Relaxed structures from a DFT study of these cases:
- C on O's site with added H near the interface of amorphous SiO2 on amorphous InGaZnO4 (model 2)
- C on O's site near the interface of amorphous SiO2 on amorphous InGaZnO4 (model 2)

They can include metastable forms and reference structures, such as a clean host or a free molecule. Learned potentials proposed many of the starting structures, and made any amorphous part.

A periodic cell (CGa20HIn20O149Si35Zn20, charge +4, net moment 1 μB), relaxed in r2SCAN:
246
Lattice="11 0 0 0 11 0 0 0 26.7144" pbc="T T T"
O 6.94 1.338 0.106
O 3.524 9.075 0.163
O 7.28 3.809 0.524
Zn 10.791 3.511 0.585
O 6.715 6.822 0.673
O 9.607 10.535 0.736
Zn 5.765 0.044 0.837
O 6.694 9.393 0.838
Ga 2.516 10.488 1.116
Zn 2.636 7.582 1.208
O 9.787 7.888 1.254
O 3.946 6.277 1.635
Zn 2.504 2.498 1.691
O 4.153 0.131 1.829
O 1.441 9.195 1.898
O 9.805 2.499 2.05
O 1.164 4.039 1.953
O 9.106 5.346 1.98
Zn 10.49 0.646 2.075
Zn 10.781 6.557 2.145
In 8.454 9.267 2.084
O 1.498 0.883 2.233
In 5.717 6.707 2.505
In 7.992 3.487 2.584
O 3.631 3.298 2.975
O 1.5 6.814 2.956
In 2.865 5.207 3.07
O 7.457 7.753 3.294
O 8.994 10.896 3.343
O 6.692 2.194 3.548
Ga 4.592 10.42 3.511
In 0.115 3.359 3.614
O 6.846 5.166 3.576
Ga 8.512 6.141 3.629
Ga 1.632 8.552 3.668
O 6.403 10.349 3.735
O 3.497 8.961 3.896
Zn 1.956 0.642 4.129
Zn 4.863 2.524 4.176
O 10.036 6.947 4.199
Ga 7.463 0.771 4.422
O 9.342 4.094 4.375
O 4.535 6.41 4.363
O 3.85 0.726 4.656
O 0.841 9.97 4.773
O 0.619 1.798 4.911
O 1.608 4.64 4.907
Zn 7.081 8.729 4.978
Zn 9.98 10.637 4.996
Ga 5.879 5.322 5.265
O 1.816 7.676 5.547
Ga 3.88 7.856 5.481
In 0.279 6.176 5.619
O 8.879 1.207 5.667
O 4.636 3.939 5.689
O 5.37 9.043 5.942
O 8.668 9.431 5.898
O 6.878 6.814 6.024
O 6.336 1.087 6.231
Ga 2.88 4.201 6.236
In 9.072 3.259 6.319
O 7.195 4.302 6.312
Ga 1.307 9.299 6.508
In 4.62 10.97 6.531
Ga 0.947 1.954 6.712
O 2.686 2.487 6.921
O 9.768 5.396 6.905
O 4.234 6.744 6.995
O 3.053 9.567 7.017
Zn 6.186 2.876 7.219
Ga 7.951 5.868 7.22
O 0.832 0.151 7.317
Zn 7.972 0.562 7.372
Zn 5.884 7.808 7.47
O 10.782 3.019 7.56
O 1.992 5.181 7.628
O 10.968 8.51 7.607
Ga 9.088 8.849 7.559
O 8.013 2.392 8.135
O 8.273 7.423 8.344
Zn 0.165 4.695 8.43
Ga 3.14 6.419 8.391
C 1.141 0.119 8.647
O 4.425 0.554 8.576
Zn 3.344 2.346 8.723
O 8.428 10.196 8.656
O 5.227 3.211 8.846
O 7.229 5.263 8.918
O 5.395 8.654 9.076
In 3.525 9.652 9.127
O 1.473 1.285 9.182
O 2.26 7.809 9.24
H 0.501 10.453 9.219
Ga 0.417 7.809 9.332
O 10.594 6.202 9.501
Ga 5.687 4.715 9.806
O 4.22 5.922 9.818
Ga 8.485 2.628 9.885
Ga 8.73 5.945 9.864
O 9.817 1.394 10.221
Zn 9.457 10.524 10.276
In 5.234 1.328 10.416
In 6.825 8.765 10.531
O 9.137 4.217 10.554
O 10.886 9.05 10.623
Ga 0.484 1.937 10.674
O 3.551 2.529 10.671
O 0.965 3.687 10.885
O 3.262 10.443 11.009
O 7.167 1.994 11.081
O 8.071 7.048 11.18
Ga 3.93 6.842 11.443
O 5.841 10.556 11.367
O 5.971 4.75 11.624
Ga 2.667 3.728 11.685
O 8.397 9.679 11.685
In 1.454 9.943 11.827
Zn 10.472 4.575 11.982
O 5.461 7.79 12.007
O 0.795 0.94 12.161
O 2.785 8.093 12.232
O 3.051 5.463 12.299
O 10.86 6.372 12.432
In 9.641 8.04 12.396
Zn 6.893 3.326 12.604
In 7.315 0.279 12.687
In 4.306 9.631 12.794
In 6.843 6.257 12.855
Zn 1.46 6.946 13.226
O 2.598 3.208 13.432
O 0.359 8.905 13.438
O 8.063 4.596 13.545
O 6.047 1.912 13.57
O 10.36 3.436 13.67
O 8.948 0.628 13.815
O 2.444 10.364 13.814
O 8.285 7.395 13.908
In 0.901 2.001 13.96
O 5.645 10.511 14.143
In 3.425 4.892 14.35
O 5.264 6.073 14.354
Si 9.157 4.013 14.637
Si 1.159 9.776 14.596
Si 5.538 1.004 14.837
O 0.149 -0.001 14.997
O 2.141 6.421 15.069
Si 9.488 10.911 15.134
O 4.048 1.388 15.311
O 8.964 9.402 15.265
Si 8.178 8.012 15.415
O 8.323 2.92 15.47
O 4.024 8.111 15.545
O 9.784 5.023 15.747
Si 5.294 7.101 15.654
O 6.582 8.044 15.697
O 1.589 2.448 15.783
O 1.478 8.86 15.861
O 6.551 1.123 16.092
Si 2.541 7.664 16.087
Si 3.1 2.32 16.227
O 3.868 3.864 16.193
O 9.136 0.663 16.501
Si 7.968 1.773 16.55
O 8.831 7.213 16.625
O 5.107 6.099 16.906
Si 9.355 5.775 17.138
Si 4.646 4.654 17.465
O 3.116 1.864 17.747
O 2.623 7.405 17.652
O 5.891 3.774 17.902
O 8.182 4.978 17.9
O 7.98 2.333 18.049
O 10.53 6.055 18.198
O 0.687 0.721 18.425
Si 7.381 3.74 18.553
O 3.597 4.793 18.648
Si 1.945 1.704 18.851
Si 2.561 7.853 19.222
O 1.336 3.135 19.28
O 9.775 9.728 19.255
O 2.971 9.393 19.472
Si 10.792 10.977 19.573
Si 10.826 6.495 19.743
O 1.082 7.5 19.732
O 2.797 1.016 20.044
O 3.588 6.971 20.08
O 7.373 3.775 20.154
Si 3.765 5.381 20.165
O 9.896 1.079 20.381
O 9.643 7.37 20.442
O 0.125 5.121 20.567
Si 9.218 8.928 20.599
O 0.889 10.383 20.619
Si 2.485 10.515 20.551
Si 1.231 3.937 20.682
O 5.252 5.17 20.672
O 7.623 8.991 20.955
O 2.654 4.629 21.054
Si 6.473 4.397 21.349
Si 9.334 0.529 21.803
O 0.936 2.805 21.806
O 9.741 9.912 21.848
O 7.71 0.497 21.897
O 3.084 10.392 22.024
O 7.329 5.449 22.191
Si 7.159 9.973 22.187
O 5.838 3.227 22.26
O 5.568 9.851 22.292
O 9.98 1.44 22.982
Si 4.328 10.58 23.005
Si 0.407 2.195 23.181
O 8.81 7.352 23.333
O 4.789 1.083 23.365
O 9.585 4.922 23.395
Si 8.233 5.835 23.455
Si 5.255 2.596 23.594
O 7.737 9.673 23.695
O 1.325 1.147 24.055
O 3.914 3.344 24.196
O 0.439 3.405 24.256
O 0.903 5.96 24.297
Si 8.821 8.637 24.306
O 3.865 9.924 24.412
Si 10.751 4.833 24.473
O 6.411 2.757 24.749
O 10.25 9.207 24.738
O 7.481 5.584 24.843
O 3.132 7.351 24.846
Si 2.008 6.332 25.409
O 5.523 8.226 25.413
Si 3.963 8.645 25.364
Si 1.152 1.243 25.66
Si 3.43 3.495 25.716
O 8.153 8.141 25.748
O 2.713 4.926 25.951
O 10.213 4.855 26.037
O 10.713 1.792 26.229
O 2.34 2.318 26.282
O 1.449 10.794 26.338
Si 6.327 2.827 26.359
Zn 8.895 1.008 26.489
Si 6.711 8.16 26.462
O 1.246 7.113 26.63
In 10.962 8.991 26.628
O 4.726 3.126 26.689
In 8.336 5.651 26.682

A periodic cell (CGa20HIn20O149Si35Zn20, net moment 1 μB), relaxed in r2SCAN:
246
Lattice="11 0 0 0 11 0 0 0 26.7144" pbc="T T T"
O 6.991 1.45 0.128
In 8.404 5.783 0.085
In 0 9.039 0.06
O 3.542 9.056 0.148
Zn 9.024 1.152 0.219
O 7.244 3.953 0.525
Zn 10.715 3.516 0.61
O 6.723 6.92 0.739
O 6.807 9.494 0.918
Zn 5.907 0.186 0.979
O 9.748 10.549 1.002
Ga 2.557 10.526 1.088
Zn 2.682 7.553 1.213
O 9.739 7.81 1.287
Zn 2.344 2.558 1.701
O 3.972 6.218 1.657
O 4.235 0.08 1.782
O 9.524 2.401 1.768
O 1.453 9.183 1.786
O 1.009 4.08 2.006
O 1.632 0.853 2.137
O 9.082 5.318 2.077
Zn 10.723 6.557 2.335
In 8.507 9.227 2.276
Zn 10.582 0.743 2.42
In 7.883 3.424 2.573
In 5.717 6.671 2.574
O 3.535 3.315 2.939
O 1.514 6.839 2.892
In 2.839 5.234 3.156
O 6.601 1.97 3.341
Ga 4.559 10.277 3.442
O 7.469 7.642 3.458
O 6.747 5.065 3.621
Ga 1.689 8.593 3.597
O 3.602 8.727 3.625
O 8.94 10.799 3.576
In 0.05 3.669 3.805
Ga 8.489 5.98 3.812
O 6.345 10.182 3.799
Zn 4.819 2.39 4
Zn 1.927 0.861 4.241
O 0.172 1.683 4.206
O 9.116 4.076 4.394
O 4.443 6.25 4.391
O 10.095 6.695 4.371
O 3.857 0.617 4.503
Ga 7.353 0.658 4.454
O 0.979 10.039 4.56
O 1.552 4.671 5.049
Zn 10.1 0.211 5.118
Zn 6.824 8.672 5.112
Ga 5.726 5.14 5.301
Ga 3.73 7.675 5.428
O 4.56 3.653 5.55
O 1.858 7.796 5.468
O 8.61 1.383 5.649
O 4.891 9.05 6.041
Ga 2.773 3.652 6.101
In 0.219 6.398 6.125
O 6.617 6.757 6.099
O 6.153 1.042 6.234
O 2.344 1.836 6.248
O 8.04 9.634 6.224
In 8.967 3.298 6.409
O 6.993 4.256 6.429
Ga 0.965 9.427 6.356
In 4.334 0.109 6.523
O 10.99 0.063 6.852
O 3.964 6.666 7.037
O 9.472 5.37 7.142
Zn 7.829 0.402 7.312
Ga 0.817 1.619 7.326
Zn 6.132 2.719 7.302
O 10.845 3.134 7.356
Ga 7.662 5.826 7.362
O 2.51 10.064 7.417
Zn 5.558 7.739 7.496
C 10.806 8.386 7.486
Ga 8.938 8.823 7.599
O 2.846 4.101 7.87
H 2.082 10.791 7.919
O 8.024 2.288 8.134
O 1.059 6.046 8.127
Ga 2.939 5.94 8.359
O 8.012 7.426 8.442
O 4.398 0.526 8.615
Zn 10.904 4.579 8.671
O 8.312 10.148 8.848
Zn 3.314 2.508 8.867
O 1.629 1.413 8.995
O 5.362 3.022 9.036
O 7.162 5.184 9.098
O 5.428 8.643 9.105
Ga 0.586 7.915 9.232
In 3.639 9.614 9.307
O 2.542 7.75 9.577
Ga 8.579 2.693 9.822
O 4.107 5.716 9.831
Ga 8.674 6.171 9.839
Ga 5.611 4.625 9.941
O 9.961 1.514 10.138
Zn 9.795 10.575 10.05
O 9.469 4.377 10.158
O 0.46 9.611 10.179
O 10.32 7.016 10.27
In 7.076 8.932 10.296
In 5.239 1.311 10.469
Ga 0.7 1.968 10.491
O 3.616 2.582 10.845
O 1.035 3.786 10.828
O 7.34 2.133 11.111
O 3.499 10.595 11.127
Ga 3.654 7.049 11.161
O 7.862 7.102 11.219
O 6.089 10.588 11.318
O 8.724 9.719 11.575
Ga 2.72 3.896 11.67
O 5.857 4.713 11.774
In 1.566 10.124 11.822
Zn 10.588 4.684 11.894
O 5.261 7.824 11.902
O 0.913 1.119 12.099
O 2.939 5.666 12.259
In 9.656 7.923 12.268
O 2.691 8.258 12.317
In 7.616 0.374 12.459
Zn 6.917 3.372 12.673
In 6.665 6.392 12.792
In 4.398 9.6 12.809
O 10.764 6.277 12.891
Zn 1.431 7.06 13.219
O 2.609 3.395 13.444
O 0.297 9.024 13.382
O 6.163 1.819 13.482
O 8.061 4.729 13.526
O 10.334 3.473 13.61
O 8.984 0.749 13.856
In 0.937 2.112 13.893
O 8.151 7.563 13.854
O 2.425 10.484 13.852
O 5.609 10.463 14.219
In 3.444 5.076 14.277
O 5.266 6.202 14.436
Si 1.123 9.846 14.546
Si 9.167 4.109 14.571
Si 5.604 0.988 14.768
O 0.151 0.07 15.027
O 2.157 6.506 15.112
O 4.146 1.529 15.239
Si 9.508 10.999 15.154
O 8.925 9.519 15.334
O 8.293 3.042 15.433
Si 8.158 8.113 15.371
O 4.024 8.231 15.628
O 1.627 2.473 15.743
O 9.836 5.035 15.747
Si 5.293 7.224 15.729
O 6.595 8.133 15.828
O 1.439 8.927 15.829
O 6.588 1.171 16.058
Si 3.155 2.41 16.14
Si 2.521 7.764 16.086
O 3.869 3.983 16.169
O 9.176 0.801 16.508
Si 7.978 1.878 16.5
O 8.888 7.269 16.523
O 5.086 6.217 16.981
Si 9.388 5.849 17.079
Si 4.635 4.74 17.446
O 3.167 1.946 17.675
O 2.572 7.495 17.663
O 5.898 3.885 17.889
O 8.204 5.095 17.887
O 7.975 2.447 18.011
O 10.548 6.15 18.169
O 0.748 0.776 18.41
Si 7.392 3.854 18.521
O 3.614 4.838 18.667
Si 2.016 1.768 18.788
Si 2.57 7.914 19.225
O 1.393 3.184 19.257
O 9.867 9.768 19.26
O 2.99 9.451 19.477
Si 10.853 0.048 19.565
Si 10.846 6.542 19.721
O 1.109 7.54 19.781
O 2.888 1.083 19.974
O 7.386 3.899 20.131
O 3.623 7.037 20.061
Si 3.787 5.444 20.169
O 9.92 1.133 20.35
O 9.673 7.418 20.441
O 0.13 5.147 20.516
Si 2.554 10.609 20.537
Si 9.284 8.985 20.606
O 0.957 10.51 20.637
Si 1.255 3.982 20.661
O 5.257 5.24 20.727
O 7.692 9.049 20.965
O 2.655 4.713 21.051
Si 6.5 4.461 21.37
Si 9.387 0.59 21.792
O 0.972 2.849 21.778
O 9.814 9.978 21.837
O 7.764 0.542 21.885
O 3.188 10.495 21.99
O 5.881 3.247 22.236
Si 7.236 10.017 22.219
O 7.337 5.49 22.258
O 5.645 9.878 22.312
O 10.027 1.515 22.946
Si 4.404 10.619 23.022
Si 0.452 2.262 23.18
O 4.888 1.112 23.385
O 9.62 5.001 23.398
O 8.82 7.42 23.368
Si 8.262 5.896 23.52
Si 5.318 2.642 23.604
O 7.838 9.745 23.709
O 1.38 1.217 24.02
O 3.961 3.377 24.168
O 0.47 3.485 24.221
O 0.948 6.012 24.267
Si 8.875 8.685 24.381
O 3.897 9.928 24.38
Si 10.782 4.903 24.492
O 6.473 2.841 24.736
O 3.23 7.359 24.799
O 10.312 9.196 24.835
O 7.557 5.653 24.923
Si 2.064 6.385 25.38
Si 4.014 8.668 25.373
O 5.598 8.338 25.453
Si 1.212 1.271 25.648
Si 3.47 3.532 25.701
O 8.172 8.206 25.793
O 2.76 4.969 25.901
O 10.239 4.918 26.042
O 10.792 1.832 26.192
O 2.385 2.372 26.236
O 1.546 10.813 26.25
Si 6.376 2.914 26.358
O 1.308 7.161 26.579
Si 6.752 8.269 26.551
O 4.768 3.18 26.651

A periodic cell (CGa20HIn20O149Si35Zn20, charge +3), relaxed in r2SCAN:
246
Lattice="11 0 0 0 11 0 0 0 26.7144" pbc="T T T"
In 8.365 5.756 0.049
O 6.958 1.384 0.095
O 3.517 9.069 0.15
O 7.318 3.852 0.486
Zn 10.761 3.559 0.633
O 6.641 6.875 0.626
O 9.638 10.539 0.723
O 6.705 9.462 0.792
Zn 5.786 0.114 0.868
Ga 2.524 10.482 1.128
Zn 2.594 7.574 1.216
O 9.764 7.861 1.187
Zn 2.454 2.498 1.705
O 3.887 6.275 1.659
O 4.155 0.139 1.825
O 1.475 9.175 1.917
O 1.126 4.015 2.008
In 8.461 9.275 2.05
Zn 10.501 0.656 2.081
O 9.776 2.506 2.063
O 9.039 5.397 2.066
O 1.497 0.867 2.261
Zn 10.654 6.603 2.295
In 5.673 6.734 2.481
In 7.971 3.542 2.578
O 3.63 3.308 2.918
O 1.445 6.807 3
In 2.825 5.199 3.101
O 7.412 7.799 3.188
O 9.004 10.916 3.314
O 6.689 2.18 3.494
O 6.725 5.113 3.463
Ga 4.598 10.437 3.51
In 0.071 3.328 3.677
Ga 1.684 8.539 3.703
O 6.404 10.367 3.727
Ga 8.345 6.191 3.851
O 3.545 8.966 3.932
Zn 4.864 2.526 4.113
Zn 1.965 0.647 4.173
O 9.968 6.988 4.212
Ga 7.479 0.781 4.387
O 9.304 4.107 4.418
O 4.54 6.477 4.4
O 3.864 0.733 4.663
O 0.869 9.959 4.765
O 1.564 4.607 4.914
Zn 7.141 8.728 4.931
O 0.568 1.733 4.973
Zn 10.042 10.747 4.963
Ga 5.856 5.303 5.194
O 7.256 6.675 5.541
O 8.857 1.261 5.65
O 4.582 3.942 5.558
In 0.261 6.199 5.569
O 1.813 7.652 5.577
Ga 3.956 7.927 5.576
O 8.711 9.528 5.806
O 5.535 9.042 6.021
O 6.33 1.108 6.224
Ga 2.868 4.143 6.226
O 7.135 4.317 6.327
In 9.038 3.284 6.358
Ga 1.317 9.294 6.512
In 4.652 10.964 6.549
Ga 0.933 1.861 6.809
O 2.668 2.441 6.891
O 9.764 5.432 6.909
O 3.151 9.451 6.867
Ga 7.927 5.914 7.144
O 4.446 6.782 7.055
Zn 6.131 2.869 7.186
Zn 7.959 0.586 7.345
O 0.97 0.053 7.36
Ga 9.05 8.894 7.457
O 10.768 3.013 7.574
O 2.052 5.189 7.605
O 10.905 8.464 7.587
Zn 5.944 8.001 7.651
O 7.877 7.604 8.043
O 7.952 2.402 8.163
Zn 0.189 4.74 8.324
Ga 3.229 6.415 8.358
O 4.981 3.609 8.485
O 4.482 0.597 8.606
O 8.478 10.228 8.608
Zn 3.432 2.378 8.692
C 1.361 10.991 8.76
O 7.303 5.274 8.901
In 3.302 9.753 9.106
O 1.585 1.31 9.188
O 2.222 7.735 9.19
Ga 0.388 7.77 9.298
O 5.222 8.759 9.252
H 0.466 10.614 9.265
O 10.482 6.179 9.461
Ga 5.673 4.726 9.73
O 4.26 5.986 9.842
Ga 8.43 2.504 9.92
Ga 8.724 5.734 9.989
O 9.817 1.336 10.239
Zn 9.502 10.446 10.229
In 5.011 1.034 10.643
Ga 0.503 1.907 10.592
In 6.764 8.711 10.61
O 10.922 8.982 10.65
O 3.78 2.686 10.65
O 9.098 4.064 10.692
O 0.998 3.649 10.9
O 7.074 1.861 11.067
O 3.378 10.535 11.148
O 8.077 7.005 11.155
Ga 3.932 6.864 11.433
O 6.044 4.715 11.548
O 5.882 10.418 11.582
Ga 2.707 3.724 11.658
O 8.428 9.638 11.665
In 1.499 9.947 11.819
Zn 10.526 4.495 12.018
O 0.814 0.928 12.123
O 5.468 7.715 12.114
O 2.786 8.116 12.219
O 3.047 5.473 12.3
O 10.868 6.317 12.414
In 9.667 8.004 12.354
Zn 6.864 3.259 12.535
In 7.39 0.257 12.71
In 6.864 6.183 12.857
In 4.325 9.563 12.95
Zn 1.472 6.914 13.186
O 2.635 3.171 13.401
O 0.369 8.879 13.433
O 6.08 1.859 13.601
O 8.039 4.512 13.563
O 10.379 3.4 13.702
O 8.989 0.643 13.854
In 0.93 1.959 13.925
O 8.32 7.34 13.89
O 2.436 10.353 13.855
In 3.428 4.854 14.334
O 5.655 10.468 14.28
O 5.287 5.977 14.374
Si 9.157 3.97 14.647
Si 1.147 9.738 14.605
Si 5.561 0.981 14.887
O 0.15 10.958 15.039
O 2.138 6.379 15.053
O 8.935 9.388 15.233
Si 9.494 10.89 15.167
O 4.065 1.392 15.329
Si 8.189 7.977 15.384
O 8.369 2.88 15.52
O 4.034 8.053 15.49
Si 5.307 7.04 15.638
O 9.77 5.014 15.739
O 6.591 7.983 15.662
O 1.595 2.438 15.752
O 1.48 8.81 15.86
Si 2.55 7.619 16.062
O 6.547 1.143 16.16
Si 3.098 2.316 16.226
O 3.859 3.862 16.206
O 9.12 0.608 16.549
Si 7.983 1.752 16.601
O 8.848 7.215 16.618
O 5.114 6.086 16.925
Si 9.347 5.766 17.127
Si 4.647 4.639 17.477
O 2.661 7.38 17.631
O 3.095 1.876 17.75
O 5.889 3.754 17.918
O 8.161 4.983 17.887
O 8.003 2.336 18.093
O 10.518 6.03 18.198
O 0.672 0.737 18.419
Si 7.381 3.744 18.567
O 3.604 4.785 18.666
Si 1.928 1.715 18.855
Si 2.564 7.85 19.192
O 9.754 9.742 19.245
O 1.327 3.145 19.299
O 2.974 9.393 19.433
Si 10.784 10.98 19.564
Si 10.823 6.5 19.731
O 1.074 7.511 19.679
O 2.783 1.015 20.037
O 3.57 6.975 20.081
O 7.375 3.811 20.168
Si 3.768 5.387 20.177
O 9.91 1.09 20.384
O 9.644 7.383 20.427
Si 2.484 10.505 20.524
O 0.138 5.143 20.576
Si 9.211 8.939 20.594
O 0.889 10.359 20.585
Si 1.232 3.948 20.703
O 5.258 5.206 20.684
O 7.618 9.001 20.953
O 2.662 4.63 21.069
Si 6.466 4.411 21.369
Si 9.336 0.539 21.801
O 0.931 2.822 21.828
O 9.745 9.923 21.834
O 7.71 0.51 21.87
O 3.091 10.376 21.989
O 5.803 3.225 22.237
O 7.311 5.436 22.247
Si 7.157 9.989 22.186
O 5.568 9.861 22.303
O 9.976 1.447 22.982
Si 4.312 10.586 22.998
Si 0.396 2.209 23.205
O 4.768 1.093 23.345
O 8.78 7.375 23.319
O 9.591 4.954 23.41
Si 8.232 5.851 23.496
Si 5.24 2.603 23.588
O 7.758 9.711 23.683
O 1.315 1.164 24.075
O 3.905 3.351 24.196
O 0.412 3.415 24.277
O 0.92 5.957 24.28
Si 8.822 8.656 24.299
O 3.81 9.943 24.392
Si 10.748 4.855 24.5
O 6.413 2.772 24.72
O 10.266 9.196 24.714
O 3.164 7.35 24.811
O 7.52 5.618 24.901
Si 3.953 8.666 25.348
Si 2.028 6.349 25.384
O 5.529 8.309 25.355
Si 1.159 1.267 25.686
Si 3.444 3.515 25.726
O 8.142 8.184 25.735
O 2.723 4.946 25.946
O 10.222 4.897 26.061
O 10.729 1.824 26.265
O 2.357 2.336 26.291
Si 6.358 2.877 26.336
Si 6.69 8.219 26.434
O 1.456 10.812 26.352
Zn 8.908 1.057 26.552
O 1.262 7.155 26.578
In 10.973 8.986 26.61
O 4.757 3.165 26.671

A periodic cell (CGa20HIn20O149Si35Zn20, charge +4, net moment 1 μB), relaxed in r2SCAN:
246
Lattice="11 0 0 0 11 0 0 0 26.7144" pbc="T T T"
In 8.351 5.733 0.027
O 6.938 1.377 0.067
O 3.532 9.079 0.134
O 7.304 3.842 0.485
Zn 10.778 3.551 0.6
O 6.637 6.862 0.618
O 9.61 10.547 0.694
Zn 5.756 0.096 0.804
O 6.686 9.449 0.777
Ga 2.524 10.475 1.115
Zn 2.61 7.598 1.174
O 9.774 7.901 1.192
Zn 2.48 2.485 1.684
O 3.856 6.292 1.67
O 4.158 0.129 1.822
O 1.524 9.146 1.939
Zn 10.489 0.67 2.028
O 9.786 2.523 2.047
O 1.149 4.016 1.984
In 8.443 9.292 2.033
O 9.032 5.423 2.056
O 1.494 0.857 2.235
Zn 10.646 6.637 2.283
In 5.663 6.725 2.462
In 7.983 3.551 2.564
O 3.63 3.295 2.928
In 2.809 5.182 3.083
O 1.387 6.774 3.131
O 7.378 7.818 3.178
O 9.012 10.925 3.3
O 6.71 2.199 3.51
O 6.736 5.119 3.455
Ga 4.613 10.436 3.504
In 0.08 3.324 3.633
Ga 1.712 8.539 3.713
O 6.414 10.375 3.75
Ga 8.331 6.228 3.815
O 3.565 8.96 3.956
Zn 1.977 0.633 4.131
Zn 4.879 2.523 4.109
O 9.924 7.054 4.208
Ga 7.503 0.79 4.378
O 9.341 4.123 4.402
O 4.539 6.428 4.39
O 3.864 0.729 4.655
O 0.885 9.948 4.795
O 0.588 1.734 4.917
O 1.599 4.58 4.933
Zn 7.118 8.746 4.929
Zn 10.041 10.723 4.943
Ga 5.887 5.285 5.185
In 0.291 6.201 5.442
O 7.228 6.693 5.549
Ga 3.978 7.86 5.542
O 8.874 1.263 5.645
O 4.627 3.922 5.59
O 1.883 7.656 5.63
O 8.695 9.54 5.803
O 5.478 9.042 6.024
O 6.332 1.117 6.245
Ga 2.915 4.157 6.242
In 9.056 3.291 6.334
O 7.175 4.326 6.324
Ga 1.325 9.276 6.531
In 4.641 10.992 6.546
Ga 0.946 1.945 6.715
O 2.692 2.441 6.907
O 9.813 5.466 6.858
O 3.091 9.581 7.018
Ga 7.979 5.928 7.12
O 4.449 6.798 7.071
Zn 6.159 2.888 7.194
Zn 7.97 0.602 7.345
O 0.868 0.145 7.356
O 10.786 3.038 7.546
Ga 9.068 8.919 7.452
O 2.107 5.166 7.647
Zn 6.01 7.971 7.606
O 10.926 8.521 7.611
O 7.932 7.603 8.029
O 7.976 2.415 8.167
Zn 0.204 4.785 8.258
Ga 3.243 6.425 8.381
O 5.026 3.595 8.53
O 4.453 0.583 8.632
O 8.504 10.248 8.604
C 1.171 0.13 8.682
Zn 3.456 2.408 8.695
O 7.329 5.297 8.892
In 3.47 9.663 9.131
O 1.489 1.299 9.216
O 2.238 7.789 9.181
O 5.344 8.722 9.232
Ga 0.393 7.781 9.308
H 0.539 10.454 9.255
O 10.501 6.187 9.445
Ga 5.711 4.758 9.735
Ga 8.415 2.512 9.933
O 4.279 6.008 9.862
Ga 8.747 5.74 9.989
O 9.795 1.339 10.28
Zn 9.466 10.455 10.255
O 3.704 2.631 10.647
O 10.927 9.016 10.639
In 5.008 1.041 10.66
Ga 0.457 1.919 10.689
O 9.097 4.069 10.703
In 6.787 8.691 10.664
O 0.984 3.644 10.952
O 3.321 10.49 11.05
O 7.055 1.85 11.076
O 8.102 6.997 11.173
Ga 3.963 6.824 11.491
O 6.048 4.715 11.557
O 5.828 10.402 11.614
Ga 2.698 3.704 11.69
O 8.418 9.639 11.698
In 1.501 9.93 11.844
Zn 10.512 4.508 12.049
O 0.823 0.912 12.171
O 5.492 7.699 12.15
O 2.818 8.098 12.25
O 3.053 5.447 12.327
O 10.893 6.333 12.392
In 9.675 8.006 12.384
Zn 6.86 3.248 12.553
In 7.356 0.242 12.753
In 6.889 6.161 12.885
In 4.333 9.514 13.018
Zn 1.484 6.897 13.218
O 2.655 3.144 13.427
O 0.384 8.873 13.444
O 6.056 1.857 13.617
O 8.052 4.49 13.567
O 10.391 3.399 13.719
O 8.988 0.633 13.853
O 8.346 7.315 13.908
O 2.454 10.341 13.856
In 0.936 1.961 13.97
O 5.67 10.467 14.304
In 3.436 4.83 14.369
O 5.297 5.956 14.38
Si 1.16 9.737 14.619
Si 9.165 3.96 14.666
Si 5.553 0.983 14.916
O 0.159 10.956 15.042
O 2.15 6.37 15.071
O 8.95 9.377 15.221
Si 9.497 10.883 15.17
O 4.053 1.37 15.358
Si 8.206 7.966 15.399
O 8.379 2.863 15.528
O 4.049 8.045 15.469
Si 5.321 7.025 15.641
O 9.768 5.015 15.747
O 6.604 7.971 15.655
O 1.602 2.451 15.788
O 1.5 8.808 15.867
Si 2.57 7.617 16.073
O 6.546 1.15 16.178
O 3.877 3.846 16.226
Si 3.104 2.309 16.262
O 9.118 0.592 16.553
Si 7.989 1.744 16.618
O 8.862 7.217 16.638
O 5.123 6.078 16.928
Si 9.35 5.76 17.143
Si 4.654 4.636 17.498
O 2.7 7.396 17.639
O 3.101 1.871 17.783
O 5.889 3.746 17.945
O 8.152 4.978 17.883
O 8.015 2.333 18.105
O 10.52 6.008 18.212
O 0.665 0.745 18.424
Si 7.388 3.739 18.581
O 3.594 4.8 18.667
Si 1.918 1.721 18.876
Si 2.57 7.86 19.203
O 9.738 9.751 19.239
O 1.32 3.156 19.305
O 2.979 9.402 19.447
Si 10.773 10.982 19.564
Si 10.827 6.507 19.738
O 1.07 7.525 19.655
O 2.758 1.022 20.067
O 3.556 6.977 20.106
O 7.392 3.807 20.18
Si 3.766 5.391 20.183
O 9.906 1.093 20.389
O 9.643 7.389 20.424
Si 2.467 10.505 20.536
O 0.154 5.163 20.597
Si 9.2 8.942 20.586
O 0.873 10.346 20.58
Si 1.235 3.955 20.712
O 5.268 5.209 20.657
O 7.605 9.002 20.939
O 2.674 4.619 21.08
Si 6.462 4.414 21.361
Si 9.325 0.539 21.802
O 0.921 2.827 21.832
O 9.728 9.921 21.834
O 7.699 0.512 21.872
O 3.058 10.374 22.009
O 5.784 3.235 22.226
O 7.297 5.444 22.243
Si 7.137 9.991 22.166
O 5.546 9.876 22.27
O 9.966 1.444 22.988
Si 4.3 10.594 22.986
Si 0.387 2.206 23.202
O 4.753 1.1 23.341
O 8.785 7.366 23.314
O 9.576 4.938 23.406
Si 8.223 5.848 23.485
Si 5.223 2.612 23.575
O 7.718 9.693 23.67
O 1.308 1.156 24.069
O 3.886 3.358 24.187
O 0.408 3.409 24.282
O 0.902 5.961 24.277
Si 8.802 8.657 24.277
O 3.825 9.948 24.391
Si 10.738 4.849 24.489
O 6.394 2.788 24.71
O 10.239 9.227 24.683
O 3.145 7.352 24.811
O 7.504 5.617 24.89
O 5.525 8.279 25.34
Si 3.956 8.661 25.328
Si 2.011 6.348 25.38
Si 1.151 1.253 25.676
Si 3.427 3.514 25.715
O 8.145 8.178 25.728
O 2.702 4.943 25.947
O 10.215 4.895 26.055
O 10.722 1.809 26.261
O 2.349 2.323 26.286
Si 6.34 2.876 26.324
O 1.44 10.794 26.349
Si 6.688 8.203 26.418
Zn 8.884 1.04 26.482
O 1.248 7.159 26.581
In 10.944 8.992 26.565
O 4.739 3.166 26.668
